Compound, Symmetry, System, Method, Remark, Result
ceria (CeO2), Fm-3m, "Cu interstitial defect (Cu_i), chemical potentials referenced to the elemental phases", r2SCAN with HSE06 band edges, a lower state may be missing; not checked against measurements, defect formation energy at mid-gap 1.76 eV; preferred defect charge q with the electron chemical potential at mid-gap 1 e
monoclinic IGZO, P2/m, "N at the O position (NO), Ga and Zn ordered in rows, charge +1, spin 1, on the O site with 2 Ga and 2 Zn at a mean 1.99 Å, about Cs symmetry, nucleus: Ga with 4 O at 1.84 to 1.88 Å, 2.67 Å from the atom with the most spin", HSE06 hybrid DFT, this charge is never the stable one, ⁶⁹Ga quadrupole coupling constant -8.16 MHz; EFG asymmetry parameter η 0.54; spin-up minus spin-down electron count in the atom's Voronoi cell -0.001 electrons; site-projected net spin of s character (PAW sphere) -0.003 electrons; p contribution to the site's PAW-sphere spin magnetisation -0.005 electrons; d-projected spin magnetization within the atom's PAW sphere 0.002 electrons
B1-phase ZnO with Mg occupying 25% of cation sites, -, "stress-free, Zn36Mg12O48 SQS supercell, one configuration", DFT (PBEsol), the same calculation in r2SCAN+rVV10 missed its lab check, total energy difference with respect to the wurtzite phase 111.2 meV per formula unit
step in which adsorbed TiBr4 and adsorbed SiH3 react to give adsorbed TiBr3 and adsorbed SiH3Br on Si-terminated C54-TiSi2(111), -, -, harmonic transition-state theory on rev-vdW-DF2, this method missed its lab check on barriers; a pose with a barely broken bond is lower, "common logarithm of the rate constant of the back reaction in s⁻¹ per site, at 300 °C and unit coverages 9.5"
"electron-induced cleavage of a free Co(CO)(NO) molecule into neutral Co(CO), the NO⁺ fragment ion and 2 outgoing electrons", -, -, PBE0-D3(BJ)//ωB97X-D3(BJ), not checked against measurements, thermochemical threshold at 0 K 11.74 eV
shorted capacitor of monoclinic (P21/c) HfO2 (001) between Si-ended CoSi2(001) electrodes, -, "8 cation planes thick, clamped to the polar phase's lattice, twofold axis a along the polar phase's long axis, fluorite-type CoSi2 strained to fit the film, abrupt single-domain model, planes counted from an interface, mean of both sides", r2SCAN+rVV10, not checked against measurements; the electrode is strained by up to 5.6%, LDOS at E_F (cation plane 1) 0.0975 per eV per cation; LDOS at E_F (cation plane 2) 0.00615 per eV per cation; LDOS at E_F (cation plane 3) 0.00040 per eV per cation; LDOS at E_F (cation plane 4) 2.7e-05 per eV per cation
solid Cu(C9H15N2)2 (C9H15N2 has SMILES CCN=C(C)C=C1CCC[N-]1), -, "crystalline molecular solid, C2/c symmetry, primitive-cell Z = 2", rev-vdW-DF2, "this method missed its lab check on differences between like compounds; probably too high, as the crystal has no thermal expansion or disorder", entropy of sublimation at 298 K and 1 bar 259 J/(mol K)
amorphous In-Ga-Zn-O (In:Ga:Zn = 3:1:1), -, "Ga atom (bonded to 4 O; to 5 O without the defect; 2.01 Å from the defect) at an O vacancy (charge +2; the missing O was bonded to 1 In and 2 Ga; nearest metals Ga at 2.0 Å, In at 2.1 Å, Ga at 2.3 Å, Zn at 2.7 Å and In at 3.4 Å)", LAK on r2SCAN geometries, such values missed their lab check; a learned potential made the glass, NQCC C_Q for Ga-71 27.9 MHz